Relaxed structures from a DFT study of atomic C adsorbed on Al/Sc-terminated Al3Sc(111) precovered with 13.8 N per nm²

They can include metastable forms and reference structures, such as a clean host or a free molecule. Learned potentials proposed many of the starting structures, and made any amorphous part.

A slab (Al48CN16Sc16), relaxed in rev-vdW-DF2 with the first 32 atoms held:
81
Lattice="11.5808 0 0 -5.7904 10.0292 0 0 0 22.5" pbc="T T F"
Sc 0 0 6
Al 2.895 0 6
Sc 5.79 0 6
Al 8.686 0 6
Al -1.448 2.507 6
Al 1.448 2.507 6
Al 4.343 2.507 6
Al 7.238 2.507 6
Sc -2.895 5.015 6
Al 0 5.015 6
Sc 2.895 5.015 6
Al 5.79 5.015 6
Al -4.343 7.522 6
Al -1.448 7.522 6
Al 1.448 7.522 6
Al 4.343 7.522 6
Al 1.448 0.836 8.364
Al 4.343 0.836 8.364
Al 7.238 0.836 8.364
Al 10.133 0.836 8.364
Sc 0 3.343 8.364
Al 2.895 3.343 8.364
Sc 5.79 3.343 8.364
Al 8.686 3.343 8.364
Al -1.448 5.85 8.364
Al 1.448 5.85 8.364
Al 4.343 5.85 8.364
Al 7.238 5.85 8.364
Sc -2.895 8.358 8.364
Al 0 8.358 8.364
Sc 2.895 8.358 8.364
Al 5.79 8.358 8.364
Al 4.399 4.165 10.608
Al 5.785 1.704 10.668
Al -2.958 6.679 10.694
Sc -0.046 6.729 10.704
Al 1.42 9.181 10.692
Al -0.095 1.579 10.83
Sc 8.61 1.599 10.763
Sc 2.872 1.697 10.759
Al 7.16 4.147 10.78
Al 1.429 4.219 10.754
Sc 5.803 6.673 10.767
Al 4.323 9.17 10.797
Al -1.661 4.144 10.917
Al 2.973 6.614 10.866
Al -4.423 9.175 10.892
Al -1.412 9.262 10.981
C 1.344 0.791 12.033
N 1.339 4.065 12.669
N 3.222 6.591 12.849
N 0.025 6.664 12.8
N -1.769 4.092 12.892
N -1.503 9.441 12.883
Al 1.63 7.538 13.022
Al -0.172 4.919 13.131
Sc 3.307 4.474 13.231
Sc 5.964 0.556 13.442
Al 1.277 2.384 13.402
Al 2.808 0.319 13.532
Sc 8.317 5.37 13.631
N 3.068 2.164 13.82
Al 9.795 2.472 13.769
Al -0.943 7.902 13.81
Sc 11.529 0.031 13.947
Al 4.546 7.309 13.936
N 8.298 1.428 14.035
N 6.261 6.676 14.227
N 1.016 8.81 14.205
N -0.197 2.012 14.383
N -2.34 6.948 14.489
Al 2.611 9.682 14.538
N 4.172 8.885 14.649
Al -3.909 7.808 14.728
N -4.068 9.552 14.739
Al 7.206 2.488 15.07
Al 4.256 2.652 15.084
N 7.519 4.224 15.144
N 4.279 4.47 15.056
Al 5.947 5.091 15.099
N 5.673 1.588 15.192
